Crystal, Space group, Functional, Result
Zr3Rh2IrAl3, P-62m, DFT (r2SCAN), field gradient Vzz (Ir) 21.0 ×10²¹ V/m²; field gradient's asymmetry (Ir) 0.00; quadrupole coupling size (Ir) 415 MHz; highest NQR line (Ir) 208 MHz
Mg2AgAu4Zn, P4/mmm, DFT (r2SCAN), field gradient Vzz (Au) 3.80 ×10²¹ V/m²; field gradient's asymmetry (Au) 0.63; quadrupole coupling size (Au) 50.3 MHz; highest NQR line (Au) 26.8 MHz
HgGeI2, R3m, r²SCAN+rVV10, field gradient Vzz (Hg) -1.66 ×10²¹ V/m²; field gradient's asymmetry (Hg) 0.00; quadrupole coupling size (Hg) 15.5 MHz; highest NQR line (Hg) 7.76 MHz
Pd6Pt2Al, P4_2/mnm, DFT (r2SCAN), field gradient Vzz (Pt) -2.17 ×10²¹ V/m²; field gradient's asymmetry (Pt) 0.78
Ba8PtAu3, C222, DFT (r2SCAN), field gradient Vzz (Pt) -1.84 ×10²¹ V/m²; field gradient's asymmetry (Pt) 0.33
TiNi4Pt, P6/mmm, DFT (r2SCAN), field gradient Vzz (Pt) 16.1 ×10²¹ V/m²; field gradient's asymmetry (Pt) 0.00
CaIrGa4, Cmcm, DFT (r2SCAN), field gradient Vzz (Ir) 11.5 ×10²¹ V/m²; field gradient's asymmetry (Ir) 0.78
Fe5IrPt2, I4/mmm, DFT (r2SCAN), field gradient Vzz (Ir) 3.56 ×10²¹ V/m²; field gradient's asymmetry (Ir) 0.00; quadrupole coupling size (Ir) 70.3 MHz; highest NQR line (Ir) 35.1 MHz; field gradient Vzz (Pt) 5.87 ×10²¹ V/m²; field gradient's asymmetry (Pt) 0.19
Li8AuCd3, Cm, DFT (r2SCAN), field gradient Vzz (Au) 7.99 ×10²¹ V/m²; field gradient's asymmetry (Au) 0.56; quadrupole coupling size (Au) 106 MHz; highest NQR line (Au) 55.5 MHz
HgSn3SbP, P2_1/m, r²SCAN+rVV10, field gradient Vzz (Hg) -4.08 ×10²¹ V/m²; field gradient's asymmetry (Hg) 0.45; quadrupole coupling size (Hg) 38.2 MHz; highest NQR line (Hg) 19.7 MHz; field gradient's asymmetry (Sb) 0.11
NiIrSe4, P2/m, r²SCAN+rVV10, field gradient Vzz (Ir) 10.1 ×10²¹ V/m²; field gradient's asymmetry (Ir) 0.75; quadrupole coupling size (Ir) 198 MHz; highest NQR line (Ir) 108 MHz
Ba2CaZn2, P4/mbm, DFT (r2SCAN), field gradient Vzz (Ba) -1.13 ×10²¹ V/m²; field gradient's asymmetry (Ba) 0.77; quadrupole coupling size (Ba) 6.44 MHz; highest NQR line (Ba) 3.53 MHz; field gradient Vzz (Ca) 1.75 ×10²¹ V/m²; field gradient's asymmetry (Ca) 0.00